Calculated properties

compound	case	functional	remark	HOMO offset relative to the polar Pca2_1 film, with levels aligned at the anions [eV]	conduction band edge relative to that of the polar Pca21 film, with levels aligned at the anions [eV]
Al-doped orthorhombic Pbcn HfO2 with 12.5% of cation sites doped and charge-compensating O vacancies on 3.12% of O sites	clamped to the polar phase's (001) plane at -2% biaxial strain, in its own lowest orientation, one quasi-random Hf28Al4O62 cell	HSE06 on r2SCAN+rVV10 geometries	not checked against measurements; a more distorted form of the stress-free polar phase is lower	-0.34	-0.10
polar orthorhombic Hf0.5Zr0.5O2 (space group 29) with cation-site Ga at 12.5% and compensating O vacancies on 3.12% of the O sublattice	clamped to the polar phase's (001) plane at 0% biaxial strain, in its own lowest orientation, one quasi-random Hf14Zr14Ga4O62 cell	HSE06 on r2SCAN+rVV10 geometries	not checked against measurements	0.00	0.00
antipolar orthorhombic (Pbca) HfO2 with Gd on 12.5% of the cation sites and compensating vacancies on 3.12% of the O sites	clamped to the polar phase's (111) plane at -2% biaxial strain, in its own lowest orientation, one quasi-random Hf28Gd4O62 cell	HSE06 on r2SCAN+rVV10 geometries	not checked against measurements; 4f levels left out	-0.07	0.14
polar orthorhombic (Pca21) Hf0.5Zr0.5O2 with Zn on 3.12% of the cation sites and compensating vacancies on 1.56% of the O sites	clamped to the polar phase's (001) plane at +2% biaxial strain, in its own lowest orientation, one quasi-random Zr16Hf15ZnO63 cell	HSE06 on r2SCAN+rVV10 geometries	not checked against measurements	-0.04	0.03
Sc:HfO2 in the antipolar Pbca phase, 6.25 cation% Sc, with compensating V_O on 1.56% of O sites	clamped to the polar phase's (111) plane at 0% biaxial strain, in its own lowest orientation, one quasi-random Hf30Sc2O63 cell	HSE06 on r2SCAN+rVV10 geometries	not checked against measurements	-0.11	-0.05
tetragonal (P42/nmc) ZrO2 with Ti on 12.5% of the cation sites	clamped to the polar phase's (001) plane at +2% biaxial strain, in its own lowest orientation, one quasi-random Zr28Ti4O64 cell	HSE06 on r2SCAN+rVV10 geometries	not checked against measurements; the tetragonal cell is distorted, and is tetragonal only on average	-0.04	0.23
Gd-doped monoclinic ZrO2 (P21/c) with Gd on 12.5% of cation sites and charge-compensating vacancies on 3.12% of O sites	clamped to the polar phase's (001) plane at +2% biaxial strain, in its own lowest orientation, one quasi-random Zr28Gd4O62 cell	HSE06 on r2SCAN+rVV10 geometries	not checked against measurements; a more distorted form of the stress-free polar phase is lower; 4f levels left out	-0.03	0.10
P42/nmc-phase ZrO2 with 3.12% O-site vacancies left uncompensated	clamped to the polar phase's (111) plane at +2% biaxial strain, in its own lowest orientation, Zr32O62 cell	HSE06 on r2SCAN+rVV10 geometries	not checked against measurements	0.39	0.17
Sc:Hf0.5Zr0.5O2 in the antipolar Pbca phase, 12.5 cation% Sc, with compensating V_O on 3.12% of O sites	clamped to the polar phase's (001) plane at +2% biaxial strain, in its own lowest orientation, one quasi-random Hf14Zr14Sc4O62 cell	HSE06 on r2SCAN+rVV10 geometries	not checked against measurements	-0.08	-0.02
Pca2₁ ZrO2	clamped to the polar phase's (101) plane at +1% biaxial strain, in its own lowest orientation	HSE06 on r2SCAN+rVV10 geometries	not checked against measurements	-0.01	-0.04
tetragonal (P42/nmc) phase of HfO2 doped with Gd on 6.25% of cation sites, with 1.56% of the O sites vacant for charge compensation	clamped to the polar phase's (111) plane at +3% biaxial strain, in its own lowest orientation, one quasi-random Hf30Gd2O63 cell	HSE06 on r2SCAN+rVV10 geometries	not checked against measurements; the tetragonal cell is distorted, and is tetragonal only on average; 4f levels left out	-0.04	0.81
Be-doped monoclinic HfO2 (P21/c) with Be on 3.12% of cation sites and charge-compensating vacancies on 1.56% of O sites	clamped to the polar phase's (001) plane at +2% biaxial strain, in its own lowest orientation, one quasi-random Hf31BeO63 cell	HSE06 on r2SCAN+rVV10 geometries	not checked against measurements	-0.05	0.03
cerium-doped tetragonal-phase Hf0.5Zr0.5O2 (P42/nmc), doping level 12.5% of cation sites	clamped to the polar phase's (111) plane at +2% biaxial strain, in its own lowest orientation, one quasi-random Hf14Zr14Ce4O64 cell	HSE06 on r2SCAN+rVV10 geometries	not checked against measurements; the tetragonal cell is distorted, and is tetragonal only on average	-0.10	0.07
polar orthorhombic ZrO2 (space group 29) with cation-site Ca at 6.25% and compensating O vacancies on 3.12% of the O sublattice	clamped to the polar phase's (001) plane at +2% biaxial strain, in its own lowest orientation, one quasi-random Zr30Ca2O62 cell	HSE06 on r2SCAN+rVV10 geometries	not checked against measurements; the polar phase is strongly distorted	-0.02	-0.06
polar orthorhombic ZrO2 with Ce substituting for 12.5% of the cations	clamped to the polar phase's (001) plane at 0% biaxial strain, in its own lowest orientation, one quasi-random Zr28Ce4O64 cell	HSE06 on r2SCAN+rVV10 geometries	not checked against measurements	0.00	0.00
monoclinic (P21/c) ZrO2 with Sn on 6.25% of the cation sites	clamped to the polar phase's (001) plane at 0% biaxial strain, in its own lowest orientation, one quasi-random Zr30Sn2O64 cell	HSE06 on r2SCAN+rVV10 geometries	not checked against measurements	-0.07	-0.24
tetragonal (P42/nmc) ZrO2 with La on 6.25% of the cation sites and compensating vacancies on 1.56% of the O sites	clamped to the polar phase's (111) plane at +2% biaxial strain, in its own lowest orientation, one quasi-random Zr30La2O63 cell	HSE06 on r2SCAN+rVV10 geometries	not checked against measurements; the tetragonal cell is distorted, and is tetragonal only on average	-0.01	0.53